* one additional C atom incorporated in an amorphous Ta2N matrix, in one cell, at the highest saddle of the easiest endless path, with nearby atoms Ta 2.00, Ta 2.03, Ta 2.18, Ta 2.42 Å away: r²SCAN (remark: a learned potential made the glass) imaginary vibrational frequency of C in the fixed host (lowest of three modes) 77 cm⁻¹, C vibrational frequency (host atoms fixed, middle of three modes) 433 cm^-1, wavenumber of the highest of three localised carbon modes in a rigid host 849 cm^-1